formula  system  theory  remark  log10 k_forward in s⁻¹ out of the initial state at 100 °C  log10 k_forward in s⁻¹ out of the initial state at 200 °C  log10 k_forward in s⁻¹ out of the initial state at 300 °C  log10 k_forward in s⁻¹ out of the initial state at 400 °C
amorphous SiO2 surface with 4.1 OH groups per square nanometer  reaction O-H* + O-Mg(EtCp)* → (O)2Mg* + EtCpH (later ligand exchange; following O-H* + Mg(EtCp)2 → O-Mg(EtCp)* + EtCpH; the grafted Mg is bonded to one O and one OH of the surface), 1.45 nm² cell  transition-state theory on RPBE//r²SCAN+rVV10  r2SCAN+rVV10 missed its lab check on barriers; one patch of a glass that a learned potential made; the products lie above the transition state; this method's largest rise lies between other states  6.8  8.1  8.9  9.5